Calculated properties

With optB86b-vdW, we obtain for R-stacked bilayer MoS2 sliding from the AbA BcB to the AbA CaC configuration (in-plane lattice strained -4% along both axes, site letters run upward, cations lowercase and anions uppercase) (remark: not checked against measurements; sensitive to the choice of valence shells) a binding energy between the layers of 25.62 meV/Å², an interlayer sliding barrier of 12.79 meV per unit cell, a lateral sliding barrier divided by the in-plane cell area of 1.603 meV/Å² and a maximum interlayer shear stress of 463 MPa.

With LDA, we obtain for antiparallel bilayer HfS2 sliding from AbC AcB to AbC BaC stacking (in-plane lattice strained +4% along both axes, site letters run upward, cations lowercase and anions uppercase) (remark: not checked against measurements; the LDA lacks long-range dispersion) a binding energy between the layers of 9.54 meV/Å².

With optB86b-vdW, we obtain for an antiparallel bilayer of ZrSe2 on GaSe sliding from AbbA BaC to AbbA CbA stacking (site letters run upward, cations lowercase and anions uppercase, layers constrained to equal in-plane lattice constants) (remark: not checked against measurements; sensitive to the choice of valence shells) an interlayer binding energy (in AbbA CbA stacking) of 21.30 meV/Å², a sliding barrier (out of AbbA CbA stacking) of 28.31 meV per unit cell, a sliding barrier per area (out of AbbA CbA stacking) of 2.302 meV/Å², a sliding barrier (out of AbbA BaC stacking) of 6.00 meV per unit cell and a peak interlayer shear stress (out of AbbA CbA stacking) of 452 MPa.

Calculations on a parallel bilayer of boron phosphide on WS2 sliding from AbA Bc to AbA Ca stacking (site letters run upward, cations lowercase and anions uppercase, layers constrained to equal in-plane lattice constants) with rev-vdW-DF2 (remark: not checked against measurements; sensitive to the choice of valence shells) yield an interlayer binding energy (in AbA Bc stacking) of 22.50 meV/Å².

With LDA, we obtain for a 5-layer stack of BN in Ab Ba Ac Ba Ab stacking (sites lettered from the bottom, anions in capitals) (remark: not checked against measurements; the LDA lacks long-range dispersion) an interlayer binding energy E_b per interface of 10.17 meV/Å².

Calculations on 5-layer WSe2 with AbA BcB AbA CaC AbA stacking (stacking listed bottom to top, anions in uppercase) with r2SCAN+rVV10 (remark: not checked against measurements) yield an interlayer binding energy E_b per interface of 21.88 meV/Å².

Calculations on antiparallel bilayer ZrSe2 sliding from AbC AcB to AbC BaC stacking (in-plane lattice strained +4% along both axes, site letters run upward, cations lowercase and anions uppercase) with optB86b-vdW (remark: not checked against measurements; sensitive to the choice of valence shells) yield a binding energy between the layers of 19.87 meV/Å², an interlayer sliding barrier of 14.29 meV per unit cell, a lateral sliding barrier divided by the in-plane cell area of 1.077 meV/Å² and a maximum interlayer shear stress of 240 MPa.

Calculations on a heterobilayer with PtS2 on top of polar CuInP2S6 (√3×√3 PtS2 on the Cu-free side of the 1×1 polar layer, rotated 30°, polar layer strained to match and polarized away from the interface) with rev-vdW-DF2 (remark: not checked against measurements) yield a binding energy between the layers of 18.11 meV/Å², a distance from the top atomic plane of the lower layer to the bottom atomic plane of the upper layer of 2.960 Å and an electrostatic potential jump across the slab, top minus bottom vacuum of -0.626 V.

Calculations on the 2D heterojunction of monolayer ZrSe2 and polar α-In2Se3-structured monolayer Ga2Se3 (1×1 polar layer strained to the 1×1 ZrSe2 lattice, with its polarization and tetrahedrally coordinated side toward the overlayer) with rev-vdW-DF2 (remark: not checked against measurements; rough, as the gap is nearly or fully closed) yield a binding energy between the layers of 19.17 meV/Å² and a distance from the top atomic plane of the lower layer to the bottom atomic plane of the upper layer of 3.040 Å.

With LDA, we obtain for a stack of MoS2, WS2 and WS2 (bottom to top) in AbA CaC AcA stacking (sites lettered from the bottom, anions in capitals, strained to a common lattice) (remark: not checked against measurements; the LDA lacks long-range dispersion) an interlayer binding energy E_b per interface of 12.56 meV/Å².

With rev-vdW-DF2, we obtain for a parallel bilayer van der Waals heterostructure of SnS2 on ZrS2 undergoing interlayer sliding from AbC AbC to AbC BcA (site letters run upward, cations lowercase and anions uppercase, layers constrained to equal in-plane lattice constants) (remark: not checked against measurements; sensitive to the choice of valence shells) an interlayer binding energy (in AbC AbC stacking) of 18.31 meV/Å², a sliding barrier (out of AbC AbC stacking) of 25.45 meV per unit cell, a sliding barrier per area (out of AbC AbC stacking) of 2.185 meV/Å², a sliding barrier (out of AbC BcA stacking) of 6.29 meV per unit cell and a peak interlayer shear stress (out of AbC AbC stacking) of 435 MPa.

Calculations on a heterobilayer with MoS2 on top of polar CuInP2Se6 (2×2 on 1×1, polar layer lattice-matched by strain and polarized toward MoS2, contact on its copper side) with r2SCAN+rVV10 (remark: not checked against measurements) yield a binding energy between the layers of 17.97 meV/Å², a distance from the top atomic plane of the lower layer to the bottom atomic plane of the upper layer of 3.350 Å, an electrostatic potential jump across the slab, top minus bottom vacuum of 0.287 V and an interfacial electron transfer from the polar layer to the MoS2 layer of 3.41 ×10¹² cm⁻².